Calculated properties

[r2SCAN meta-GGA] Ta (P42/mnm, No. 136), point defect Ag_Ta, the lowest of the inequivalent sites (remark: not checked against measurements): solution energy (against bulk Ag) = 0.79 eV
[PBEsol on r2SCAN geometries] extra Ni atom in amorphous SiOₓ with x = 1.75, charge +3, Fermi level at mid-gap, mean over cells' lowest sites (remark: not checked against measurements; the glass is a bond-switching model; charge or spin leaves the guest in some cells; an electronic state is unsure): solution energy (against bulk Ni) = 9.17 eV, solution energy (against a free Ni atom) = 3.71 eV
[RPBE on r2SCAN geometries] Ta2AlC (P63/mmc, No. 194), point defect Si_Ta (remark: not checked against measurements): solution energy (against bulk Si and bulk Ta) = 3.62 eV
[PBEsol on r2SCAN geometries] Ta2C (P-3m1, No. 164), point defect Mg_Ta (remark: not checked against measurements): solution energy (against bulk Mg and bulk Ta) = 2.51 eV
[r2SCAN meta-GGA] Ni2Al3 (P-3m1, No. 164), point defect Nb_Ni, rich limits set by the pure elements or spontaneous vacancies, ignoring other compounds (remark: not checked against measurements; may not be converged with the cell's size): solution energy (Ni-rich, Nb from bulk Nb) = 3.95 eV, solution energy (Al-rich, Nb from bulk Nb) = 2.36 eV
[optB86b-vdW on r2SCAN geometries] TiSi2 (Cmcm, No. 63), point defect Co_Si, the lowest of the inequivalent sites (remark: not checked against measurements): solution energy (against bulk Co and bulk Si) = -0.19 eV
[r2SCAN+rVV10 on r2SCAN geometries] extra Ti atom in amorphous SiOₓ with x = 1.5, charge +2, Fermi level at mid-gap, mean over cells' lowest sites (remark: not checked against measurements; the glass is a bond-switching model; the glass settled further in some cells): solution energy (against bulk Ti) = 2.50 eV, solution energy (against a free Ti atom) = -2.38 eV
[PBEsol on r2SCAN geometries] RhSi (Pnma), V on Si's site, rich limits set by the pure elements or spontaneous vacancies, ignoring other compounds (remark: not checked against measurements): solution energy (Rh-rich, V from bulk V) = 0.66 eV, solution energy (Si-rich, V from bulk V) = 2.43 eV